(0001) face of beta-Si3N4 bearing 6.0 NH2 and 6.0 NH species per square nanometre, surface Si atom (bonded to 3 N, and to F of the adsorbate; 1.5 Å below the adsorbate-free surface's top heavy atom) beside reacted F2 (split into FH2N (with NH2 from the slab, with no bond to the surface) and F (on Si)), surface coverage 0.67 nm⁻²
functional: r2SCAN on r2SCAN+rVV10 geometries
remark: other products may be lower
Bader charge of Si (ground state): 3.13 e
Bader charge of Si (with the core hole, counting its charge): 3.20 e

a-Al2O3 functionalized with OH at 7.2 groups/nm², Si atom (in SiH2; bonded to 2 H, and to O and Al of the surface) of reacted SiH2 (turned into H3OSi (with OH from the slab, on Al)), surface coverage 0.90 nm⁻²
functional: r2SCAN on r2SCAN+rVV10 geometries
remark: one small patch, and a learned potential made the glass; the surface is metastable, as it has a lower form; other products may be lower
Bader charge of Si (ground state): 1.48 e
Bader charge of Si (with the core hole, counting its charge): 1.21 e
adsorbate's gain of Bader electrons with the core hole (which overstates the charge transfer): 0.41

Cu(111) (clean surface), Si atom (bonded to 4 H, and to 2 Cu of the surface) of intact adsorbed SiH4, surface coverage 1.14 nm⁻²
functional: r2SCAN on r2SCAN+rVV10 geometries
Bader charge of Si (ground state): 2.16 e
Bader charge of Si (with the core hole, counting its charge): 1.00 e
adsorbate's gain of Bader electrons with the core hole (which overstates the charge transfer): 0.97

bare NiSi(010), in the setting Pnma, whose b is the shortest axis, surface Si atom (bonded to 2 Ni, and to O and N of the adsorbate; 0.3 Å above the adsorbate-free surface's top heavy atom) beside reacted NO (split into N (on Ni and Si) and O (on Si)), coverage 0.89 per nm²
functional: r2SCAN on r2SCAN+rVV10 geometries
remark: the thin slab distorts; the surface is metastable, as it has a lower form; other products may be lower
Bader charge of Si (ground state): 1.91 e
Bader charge of Si (with the core hole, counting its charge): 1.33 e

gaseous tetramethylsilane (SiMe4), Si atom (bonded to 4 C), free molecule
functional: r2SCAN on r2SCAN+rVV10 geometries
Bader charge of Si (ground state): 2.80 e
Bader charge of Si (with the core hole, counting its charge): 1.83 e

uncovered (111) face of CoSi2 with a terminal silicon–cobalt–silicon trilayer, surface Si atom (bonded to 3 Co and 3 Si, and to Br of the adsorbate; level with the adsorbate-free surface's top heavy atom; one of 2 alike) beside reacted Br2 (split into 2 × Br (on Co and Si)), surface coverage 0.91 nm⁻²
functional: r2SCAN on r2SCAN+rVV10 geometries
remark: other products may be lower
Bader charge of Si (ground state): 0.83 e
Bader charge of Si (with the core hole, counting its charge): -0.13 e
range of the initial-state Si 2p3/2 shifts over the like atoms (highest less lowest): 0.10 eV

bixbyite indium sesquioxide (Ia-3), nitrogen-for-oxygen substitution complexed with a silicon-for-indium substitution (N_O–Si_In), charge 0, on the In site with 6 O at 2.13 to 2.23 Å, atom: Si with 3 O at 1.71 to 1.72 Å and 1 N at 1.72 Å, part of the defect
functional: DFT-r2SCAN
Bader charge of Si (ground state): 3.12 e

(2×2)-O_hcp/Ru(0001) at θ_O = 0.25, Si atom (bonded to H and 3 N) of intact adsorbed SiH(NMe2)3, surface coverage 0.99 nm⁻²
functional: r2SCAN on r2SCAN+rVV10 geometries
remark: at best metastable, as a reacted form is lower
Bader charge of Si (ground state): 2.91 e
Bader charge of Si (with the core hole, counting its charge): 2.44 e
adsorbate's gain of Bader electrons with the core hole (which overstates the charge transfer): 0.64

Ir (Fm-3m), Si on Ir's site at the intrinsic stacking fault on (111)
functional: DFT-r2SCAN
Bader charge of Si (on the site nearest the fault plane): 1.01 e
distance from Si to its nearest atom (on the site nearest the fault plane): 2.662 Å
Bader charge of Si (far from the fault): 1.00 e
distance from Si to its nearest atom (far from the fault): 2.69 Å
relaxation volume (far from the fault): -1.8 Å³

amorphous SiO2 with 2.1 OSiMe3 and 2.1 OH per nm², surface Si atom (bonded to O and 2 C, and to O of the adsorbate; 1.6 Å below the adsorbate-free surface's top heavy atom) beside reacted RuO4 (turned into CH3O4Ru (with CH3 from the slab, on Si)), surface coverage 0.69 nm⁻²
functional: r2SCAN on r2SCAN+rVV10 geometries
remark: one small patch, and a learned potential made the glass; the surface is metastable, as it has a lower form; other products may be lower
Bader charge of Si (ground state): 3.00 e
Bader charge of Si (with the core hole, counting its charge): 2.60 e

p(2×2) asymmetric-dimer reconstruction of clean Si(100), surface Si atom (bonded to 3 Si, and to I of the adsorbate; 0.4 Å below the adsorbate-free surface's top heavy atom; one of 2 alike) beside reacted SiH2I2 (split into H2ISi (on Si) and I (on Si)), surface coverage 0.85 nm⁻²
functional: r2SCAN on r2SCAN+rVV10 geometries
remark: other products may be lower
Bader charge of Si (ground state): 0.35 e
Bader charge of Si (with the core hole, counting its charge): -0.92 e
range of the initial-state Si 2p3/2 shifts over the like atoms (highest less lowest): 0.11 eV

pristine RuAl(110), Si atom (bonded to 3 C and Cl) of intact adsorbed SiMe3Cl, surface coverage 1.00 nm⁻²
functional: r2SCAN on r2SCAN+rVV10 geometries
remark: at best metastable, as a reacted form is lower; the hole is probably overscreened in this small cell
Bader charge of Si (with the core hole, counting its charge): 1.82 e
adsorbate's gain of Bader electrons with the core hole (which overstates the charge transfer): 0.50

CNTi2 (I41/amd), Si_i migration, alloy with ordered site occupancies
functional: DFT-r2SCAN
Bader charge of Si (at the transition state): 2.53 e
magnetic moment of Si (at the transition state): 0.0 μB
relaxation volume (at the transition state): 19.3 Å³
shortest Si-N distance (at the transition state): 1.69 Å
shortest Si-C distance (at the transition state): 1.77 Å
shortest Si-Ti distance (at the transition state): 2.10 Å

4H-SiC (P63mc), F on C's site next to interstitial O, 4H polytype, charge +1, on the C site with 4 Si at 1.89 Å
functional: DFT-r2SCAN
Bader charge of Si (mean over 2 atoms 3.5 Å from the defect's centre): 2.74 e

boron nitride (F-43m), silicon-for-boron substitution complexed with hydrogen in an interstitial position (Si_B–H_i), charge 0, atom: Si with 1 H at 1.41 Å and 4 N at 1.71 to 1.76 Å, part of the defect
functional: DFT-r2SCAN
Bader charge of Si (ground state): 3.07 e

wurtzite zinc(II) oxide (P63mc), magnesium-for-zinc substitution complexed with a silicon-for-zinc substitution (Mg_Zn–Si_Zn), charge +2, atom: Si with 4 O at 1.66 to 1.67 Å, part of the defect
functional: DFT-r2SCAN
Bader charge of Si (ground state): 3.19 e

sinoite (disilicon dinitride oxide), boron-for-silicon substitution complexed with the oxygen vacancy (B_Si–V_O), net charge +1 e
functional: DFT-r2SCAN
remark: the vacancy's electrons may be shared out unevenly
Bader charge of Si (one atom 3.2 Å from the defect's centre, the higher in value of 2 sorts there): 3.12 e
Bader charge of O (one atom 3.3 Å from the defect's centre): -1.64 e
Bader charge of Si (one atom 3.4 Å from the defect's centre): 3.12 e
Bader charge of N (one atom 3.4 Å from the defect's centre): -2.31 e
Bader charge of N (mean over 2 atoms 3.6 Å from the defect's centre): -2.28 e
Bader charge of N (one atom 3.8 Å from the defect's centre): -2.28 e

interstitial Si in amorphous WN, initial guess: largest voids, structure relaxed, mean across sites
functional: DFT-r2SCAN
remark: a learned potential made the glass
Bader charge of Si (at the easiest hop's saddle): 1.25 e
Bader volume of Si (at the easiest hop's saddle): 10.8 Å³
magnetic moment of Si (at the easiest hop's saddle): 0.0 μB
distance from Si to its nearest atom (at the easiest hop's saddle): 1.82 Å

pristine GaN(10-10), Si atom (in C3H9Si; bonded to 3 C, and to N of the surface) of the adsorbed product of the step SiMe3(NMe2) → SiMe3* + NMe2*, surface coverage 1.01 nm⁻²
functional: r2SCAN on r2SCAN+rVV10 geometries
remark: the product may have lower forms
Bader charge of Si (ground state): 2.83 e
Bader charge of Si (with the core hole, counting its charge): 2.04 e
adsorbate's gain of Bader electrons with the core hole (which overstates the charge transfer): 0.38

adsorbate-free cubic-phase TaN(100) with structural distortion, Si atom (in C3H9Si; bonded to 3 C, and to Ta of the surface) of reacted SiMe3Cl (split into C3H9Si (on Ta) and Cl (on Ta)), surface coverage 0.65 nm⁻²
functional: r2SCAN on r2SCAN+rVV10 geometries
remark: the thin slab distorts; the surface is metastable, as it has a lower form; other products may be lower
Bader charge of Si (ground state): 1.86 e
Bader charge of Si (with the core hole, counting its charge): 1.14 e
adsorbate's gain of Bader electrons with the core hole (which overstates the charge transfer): 0.66

amorphous HfO2 and amorphous SiO2 between TiN(001) electrodes with 1.7 more O per nm², Si atom (bonded to 4 O at 1.59 to 1.65 Å; 4.1 Å into the amorphous SiO2 from the electrode's outer plane) in a stack
functional: DFT-r2SCAN
remark: one small model of the interface
Bader charge of Si (ground state): 3.35 e
gain of electrons on the atom with a core hole (in the bands within about 1 eV of the Fermi level): 0.00

gaseous dimethylsilane (SiH2Me2), Si atom (bonded to 2 H and 2 C), free molecule
functional: r2SCAN on r2SCAN+rVV10 geometries
Bader charge of Si (ground state): 2.70 e
Bader charge of Si (with the core hole, counting its charge): 1.75 e

hydroxylated (-111) surface of monoclinic HfO2 with 2.3 terminal and 2.3 bridging OH groups per nm², Si atom (in Cl5Si2; bonded to 2 Cl and Si, and to O of the surface) of reacted Si2Cl6 (split into Cl5Si2 (on Hf and O) and Cl (on Hf)), surface coverage 0.76 nm⁻²
functional: r2SCAN on r2SCAN+rVV10 geometries
remark: other products may be lower
Bader charge of Si (ground state): 2.22 e
Bader charge of Si (with the core hole, counting its charge): 1.64 e
adsorbate's gain of Bader electrons with the core hole (which overstates the charge transfer): 0.31

wurtzite aluminum nitride, carbon-for-nitrogen substitution complexed with a silicon-for-aluminum substitution (C_N–Si_Al), charge 0, atom: Si with 1 C at 1.78 Å and 3 N at 1.81 Å, part of the defect
functional: DFT-r2SCAN
Bader charge of Si (ground state): 2.94 e